| crystal | space group | case | method | result |
|---|---|---|---|---|
| monoclinic As2Te2Se | P21/c, #14 | temperature: 600, bands: hse06, carriers: electrons, doping: 19 | AMSET without the carriers' screening of phonons (r²SCAN's bands fitted to HSE06's, with spin-orbit coupling) | electron mobility at 600 K (AMSET) 29 cm²/Vs; electron mobility μe at 600 K along the second-highest-mobility axis (AMSET) 22 cm²/Vs; relative contribution of polar optical phonons to electron scattering in the pure crystal at 600 K 87 %; polar optical phonon scattering rate of electrons in the pure crystal at 600 K 65.7 per ps; AMSET-calculated mobility at 600 K for an electron concentration of 10¹⁹ cm⁻³ 22 cm²/Vs; electrical conductivity at an electron concentration of 10¹⁹ cm⁻³ and 600 K (AMSET) 35 S/cm |
| cubic Ba2AuP | Fm-3m, #225 | temperature: 600, bands: hse06, carriers: electrons, doping: 19 | AMSET without the carriers' screening of phonons (r²SCAN's bands fitted to HSE06's, with spin-orbit coupling) | electron mobility at 600 K (AMSET) 114 cm²/Vs; electron mobility μe at 600 K along the second-highest-mobility axis (AMSET) 114 cm²/Vs; relative contribution of polar optical phonons to electron scattering in the pure crystal at 600 K 96 %; polar optical phonon scattering rate of electrons in the pure crystal at 600 K 77.6 per ps; AMSET-calculated mobility at 600 K for an electron concentration of 10¹⁹ cm⁻³ 106 cm²/Vs; electrical conductivity at an electron concentration of 10¹⁹ cm⁻³ and 600 K (AMSET) 170 S/cm |
| monoclinic Na2In2Bi2Sb5As | P21/m, #11 | temperature: 600, bands: hse06, carriers: electrons, doping: 19 | AMSET without the carriers' screening of phonons (r²SCAN's bands fitted to HSE06's, with spin-orbit coupling) | electron mobility at 600 K (AMSET) 41 cm²/Vs; electron mobility μe at 600 K along the second-highest-mobility axis (AMSET) 46 cm²/Vs; relative contribution of polar optical phonons to electron scattering in the pure crystal at 600 K 85 %; polar optical phonon scattering rate of electrons in the pure crystal at 600 K 73.9 per ps; AMSET-calculated mobility at 600 K for an electron concentration of 10¹⁹ cm⁻³ 37 cm²/Vs; electrical conductivity at an electron concentration of 10¹⁹ cm⁻³ and 600 K (AMSET) 60 S/cm |
| monoclinic AgInAl4Te8 | C2, #5 | - | AMSET without the carriers' screening of phonons (r²SCAN's bands fitted to HSE06's, with spin-orbit coupling) | electron mobility at 600 K (AMSET) 83 cm²/Vs; Seebeck coefficient calculated with AMSET at 600 K and an electron concentration of 10¹⁹ cm⁻³ -265 μV K⁻¹; electron mobility μe at 600 K along the second-highest-mobility axis (AMSET) 91 cm²/Vs; polar optical phonon scattering rate of electrons in the pure crystal at 600 K 70.6 per ps; relative contribution of polar optical phonons to electron scattering in the pure crystal at 600 K 92 %; best-to-worst-axis S²σ ratio at 600 K from AMSET, at the electron concentration that maximizes the best-axis S²σ 2.2 |
| orthorhombic BiIrSe3 | Pnma, #62 | temperature: 600, bands: hse06, carriers: electrons, doping: 19 | AMSET without the carriers' screening of phonons (r²SCAN's bands fitted to HSE06's, with spin-orbit coupling) | electron mobility at 600 K (AMSET) 22 cm²/Vs; electron mobility μe at 600 K along the second-highest-mobility axis (AMSET) 30 cm²/Vs; relative contribution of polar optical phonons to electron scattering in the pure crystal at 600 K 95 %; polar optical phonon scattering rate of electrons in the pure crystal at 600 K 106.6 per ps; AMSET-calculated mobility at 600 K for an electron concentration of 10¹⁹ cm⁻³ 20 cm²/Vs; electrical conductivity at an electron concentration of 10¹⁹ cm⁻³ and 600 K (AMSET) 33 S/cm |
| YScTe2Se2 | P-1 | temperature: 600, bands: hse06, carriers: electrons, doping: 19 | AMSET without the carriers' screening of phonons (r²SCAN's bands fitted to HSE06's, with spin-orbit coupling) | electron mobility at 600 K (AMSET) 46 cm²/Vs; electron mobility μe at 600 K along the second-highest-mobility axis (AMSET) 1 cm²/Vs; relative contribution of polar optical phonons to electron scattering in the pure crystal at 600 K 66 %; polar optical phonon scattering rate of electrons in the pure crystal at 600 K 110.7 per ps; AMSET-calculated mobility at 600 K for an electron concentration of 10¹⁹ cm⁻³ 43 cm²/Vs; electrical conductivity at an electron concentration of 10¹⁹ cm⁻³ and 600 K (AMSET) 69 S/cm |
| monoclinic In6S7 | P21/m, #11 | - | AMSET without the carriers' screening of phonons (r²SCAN's bands fitted to HSE06's, with spin-orbit coupling) | electron mobility at 600 K (AMSET) 13 cm²/Vs; AMSET-calculated power factor (PF) at 600 K, maximised over electron concentration 6.3 μW/(cm K²); Seebeck coefficient calculated with AMSET at 600 K and an electron concentration of 10¹⁹ cm⁻³ -333 μV K⁻¹; zT_max (n-type, 600 K, assumed κ_lat) 0.27; electron mobility μe at 600 K along the second-highest-mobility axis (AMSET) 11 cm²/Vs; polar optical phonon scattering rate of electrons in the pure crystal at 600 K 278.2 per ps |
| tetragonal Ag2CuTaTe4 | P-42m, #111 | temperature: 600, bands: hse06, carriers: electrons, doping: 19 | AMSET without the carriers' screening of phonons (r²SCAN's bands fitted to HSE06's, with spin-orbit coupling) | electron mobility at 600 K (AMSET) 15 cm²/Vs; electron mobility μe at 600 K along the second-highest-mobility axis (AMSET) 13 cm²/Vs; relative contribution of polar optical phonons to electron scattering in the pure crystal at 600 K 78 %; polar optical phonon scattering rate of electrons in the pure crystal at 600 K 59.8 per ps; AMSET-calculated mobility at 600 K for an electron concentration of 10¹⁹ cm⁻³ 10 cm²/Vs; electrical conductivity at an electron concentration of 10¹⁹ cm⁻³ and 600 K (AMSET) 17 S/cm |
| orthorhombic PbHfSe3 | Pnma, #62 | temperature: 600, bands: hse06, carriers: electrons, doping: 19 | AMSET without the carriers' screening of phonons (r²SCAN's bands fitted to HSE06's, with spin-orbit coupling) | electron mobility at 600 K (AMSET) 7 cm²/Vs; electron mobility μe at 600 K along the second-highest-mobility axis (AMSET) 8 cm²/Vs; relative contribution of polar optical phonons to electron scattering in the pure crystal at 600 K 97 %; polar optical phonon scattering rate of electrons in the pure crystal at 600 K 310.7 per ps; AMSET-calculated mobility at 600 K for an electron concentration of 10¹⁹ cm⁻³ 7 cm²/Vs; electrical conductivity at an electron concentration of 10¹⁹ cm⁻³ and 600 K (AMSET) 11 S/cm |
| rhombohedral Li6SnGeSb6Te14 | R3, #146 | temperature: 600, bands: hse06, carriers: electrons, doping: 19 | AMSET without the carriers' screening of phonons (r²SCAN's bands fitted to HSE06's, with spin-orbit coupling) | electron mobility at 600 K (AMSET) 31 cm²/Vs; electron mobility μe at 600 K along the second-highest-mobility axis (AMSET) 24 cm²/Vs; relative contribution of polar optical phonons to electron scattering in the pure crystal at 600 K 88 %; polar optical phonon scattering rate of electrons in the pure crystal at 600 K 131.7 per ps; AMSET-calculated mobility at 600 K for an electron concentration of 10¹⁹ cm⁻³ 30 cm²/Vs; electrical conductivity at an electron concentration of 10¹⁹ cm⁻³ and 600 K (AMSET) 49 S/cm |
| monoclinic Se5S | C2/c, #15 | temperature: 600, bands: hse06, carriers: electrons, doping: 19 | AMSET without the carriers' screening of phonons (r²SCAN's bands fitted to HSE06's, with spin-orbit coupling) | electron mobility at 600 K (AMSET) 68 cm²/Vs; electron mobility μe at 600 K along the second-highest-mobility axis (AMSET) 33 cm²/Vs; relative contribution of polar optical phonons to electron scattering in the pure crystal at 600 K 53 %; polar optical phonon scattering rate of electrons in the pure crystal at 600 K 27.1 per ps; AMSET-calculated mobility at 600 K for an electron concentration of 10¹⁹ cm⁻³ 40 cm²/Vs; electrical conductivity at an electron concentration of 10¹⁹ cm⁻³ and 600 K (AMSET) 63 S/cm |
| BaNiC2 | P41 | temperature: 600, bands: hse06, carriers: electrons, doping: 19 | AMSET without the carriers' screening of phonons (r²SCAN's bands fitted to HSE06's, with spin-orbit coupling) | electron mobility at 600 K (AMSET) 11 cm²/Vs; electron mobility μe at 600 K along the second-highest-mobility axis (AMSET) 9 cm²/Vs; relative contribution of polar optical phonons to electron scattering in the pure crystal at 600 K 99 %; polar optical phonon scattering rate of electrons in the pure crystal at 600 K 111.9 per ps; AMSET-calculated mobility at 600 K for an electron concentration of 10¹⁹ cm⁻³ 10 cm²/Vs; electrical conductivity at an electron concentration of 10¹⁹ cm⁻³ and 600 K (AMSET) 16 S/cm |
| trigonal CsNi2CoO6 | P-31m, #162 | temperature: 600, bands: hse06, carriers: electrons, doping: 19 | AMSET without the carriers' screening of phonons (r²SCAN's bands fitted to HSE06's, with spin-orbit coupling) | electron mobility at 600 K (AMSET) 1 cm²/Vs; electron mobility μe at 600 K along the second-highest-mobility axis (AMSET) 1 cm²/Vs; relative contribution of polar optical phonons to electron scattering in the pure crystal at 600 K 97 %; polar optical phonon scattering rate of electrons in the pure crystal at 600 K 642.7 per ps; AMSET-calculated mobility at 600 K for an electron concentration of 10¹⁹ cm⁻³ 1 cm²/Vs; electrical conductivity at an electron concentration of 10¹⁹ cm⁻³ and 600 K (AMSET) 1 S/cm |
| tetragonal Zn2AuInSn2Te8 | P-4, #81 | temperature: 600, bands: hse06, carriers: electrons, doping: 19 | AMSET without the carriers' screening of phonons (r²SCAN's bands fitted to HSE06's, with spin-orbit coupling) | electron mobility at 600 K (AMSET) 58 cm²/Vs; electron mobility μe at 600 K along the second-highest-mobility axis (AMSET) 69 cm²/Vs; relative contribution of polar optical phonons to electron scattering in the pure crystal at 600 K 96 %; polar optical phonon scattering rate of electrons in the pure crystal at 600 K 60.9 per ps; AMSET-calculated mobility at 600 K for an electron concentration of 10¹⁹ cm⁻³ 47 cm²/Vs; electrical conductivity at an electron concentration of 10¹⁹ cm⁻³ and 600 K (AMSET) 75 S/cm |
| monoclinic Tl4Si2Te5Se | C2, #5 | - | AMSET without the carriers' screening of phonons (r²SCAN's bands fitted to HSE06's, with spin-orbit coupling) | electron mobility at 600 K (AMSET) 20 cm²/Vs; AMSET-calculated power factor (PF) at 600 K, maximised over electron concentration 8.2 μW/(cm K²); Seebeck coefficient calculated with AMSET at 600 K and an electron concentration of 10¹⁹ cm⁻³ -357 μV K⁻¹; zT_max (n-type, 600 K, assumed κ_lat) 0.39; electron mobility μe at 600 K along the second-highest-mobility axis (AMSET) 21 cm²/Vs; polar optical phonon scattering rate of electrons in the pure crystal at 600 K 184.8 per ps |
| Pb4MgSe5 | I4 | temperature: 600, bands: hse06, carriers: electrons, doping: 19 | AMSET without the carriers' screening of phonons (r²SCAN's bands fitted to HSE06's, with spin-orbit coupling) | electron mobility at 600 K (AMSET) 56 cm²/Vs; electron mobility μe at 600 K along the second-highest-mobility axis (AMSET) 44 cm²/Vs; relative contribution of polar optical phonons to electron scattering in the pure crystal at 600 K 96 %; polar optical phonon scattering rate of electrons in the pure crystal at 600 K 132.1 per ps; AMSET-calculated mobility at 600 K for an electron concentration of 10¹⁹ cm⁻³ 54 cm²/Vs; electrical conductivity at an electron concentration of 10¹⁹ cm⁻³ and 600 K (AMSET) 86 S/cm |